TiZrHf₂O₈ in P-4m2, tetragonal, m/n superlattice, m = 2, n = 2 / DFT (PBE) (remark: doubtful) / harmonic average of the effective mass of holes over crystal directions: 1.864 m0